Calculated properties

alpha-quartz SiO2 (P3221), B on Si's site next to interstitial Li, charge +1, spin 1/2, about C1 symmetry, nucleus: Si with 4 O at 1.60 to 1.63 Å, 3.45 Å from the atom with the most spin
functional: HSE06
remark: the isotropic part lacks core polarization
isotropic part of the ²⁹Si hyperfine tensor: 2.21 MHz
anisotropic ²⁹Si hyperfine constant b (A∥ = a + 2b): -0.45 MHz

4H-SiC (P6₃mc), (C_Si–S_C) defect complex, 4H polytype, charge +1, spin 1/2, on the hexagonal site of C and the quasi-cubic site of Si, about Cs symmetry, nucleus: Si with 4 C at 1.87 to 1.95 Å, 3.06 Å from the atom with the most spin, mean of 2 alike
functional: r2SCAN on HSE06 geometries
remark: the isotropic part lacks core polarization
isotropic part of the ²⁹Si hyperfine tensor: -21.0 MHz
anisotropic ²⁹Si hyperfine constant b (A∥ = a + 2b): -1.88 MHz

c-Si, (Ge_Si–Te_Si) defect complex, charge +1, spin 1/2, about C3v symmetry, nucleus: Si with 4 Si at 2.35 to 2.36 Å, 3.61 Å from the atom with the most spin, mean of 3 alike
functional: PBEsol on HSE06 geometries
remark: probably depends on the cell's size; sensitive to the k-mesh; the isotropic part lacks core polarization
isotropic part of the ²⁹Si hyperfine tensor: -4.50 MHz
anisotropic ²⁹Si hyperfine constant b (A∥ = a + 2b): 0.14 MHz

HfSiO4 (I41/amd), N on O's site next to N on O's site, charge -1, spin 1/2, about C1 symmetry, nucleus: Si with 3 O at 1.62 to 1.63 Å and 1 N at 1.70 Å, 1.7 Å from the atom with the most spin
functional: DD-PBE0 on HSE06 geometries
remark: this charge is never the stable one; the isotropic part lacks core polarization
isotropic part of the ²⁹Si hyperfine tensor: 31.7 MHz
anisotropic ²⁹Si hyperfine constant b (A∥ = a + 2b): 1.08 MHz

zincblende Si₀.₅Ge₀.₅, Ni_Si defect, an ordered alloy, charge -2, spin 1, about C3v symmetry, nucleus: Si with 4 Ge at 2.37 to 2.41 Å, 3.84 Å from the atom with the most spin, mean of 3 alike
functional: HSE06
remark: the isotropic part lacks core polarization
isotropic part of the ²⁹Si hyperfine tensor: -8.48 MHz
anisotropic ²⁹Si hyperfine constant b (A∥ = a + 2b): -1.24 MHz

cubic Y₂O₃, Si_Y defect, charge +2, spin 1/2, on the Y site with 6 O at a mean 2.28 Å, about C1 symmetry, nucleus: Si with 4 O at 1.68 to 1.69 Å, part of the defect, 2.97 Å from the atom with the most spin
functional: PBEsol on HSE06 geometries
remark: the isotropic part lacks core polarization
isotropic part of the ²⁹Si hyperfine tensor: 5.13 MHz
anisotropic ²⁹Si hyperfine constant b (A∥ = a + 2b): -0.48 MHz

zircon-type ZrSiO₄, Y_Zr defect, charge 0, spin 1/2, about C1 symmetry, nucleus: Si with 4 O at 1.60 to 1.66 Å, 1.66 Å from the atom with the most spin
functional: r2SCAN on HSE06 geometries
remark: the defect's images may have set the spin's place; the isotropic part lacks core polarization
isotropic part of the ²⁹Si hyperfine tensor: 22.4 MHz
anisotropic ²⁹Si hyperfine constant b (A∥ = a + 2b): -0.61 MHz

beta-Si3N4 (P63/m), Hf on Si's site next to P on Si's site, charge 0, spin 1/2, about C1 symmetry, nucleus: Si with 4 N at 1.66 to 1.74 Å, 3.05 Å from the atom with the most spin
functional: r2SCAN on HSE06 geometries
remark: this charge is never the stable one; the isotropic part lacks core polarization
isotropic part of the ²⁹Si hyperfine tensor: -42.4 MHz
anisotropic ²⁹Si hyperfine constant b (A∥ = a + 2b): -2.27 MHz

sinoite (Si₂N₂O), (F_O–P_Si) defect complex, charge -1, spin 1/2, about C1 symmetry, nucleus: Si with 1 O at 1.62 Å, 3 N at 1.71 to 1.74 Å and 1 P at 2.49 Å, 2.49 Å from the atom with the most spin
functional: DD-PBE0 on HSE06 geometries
remark: this charge is never the stable one; the isotropic part lacks core polarization
isotropic part of the ²⁹Si hyperfine tensor: 6.93 MHz
anisotropic ²⁹Si hyperfine constant b (A∥ = a + 2b): -6.55 MHz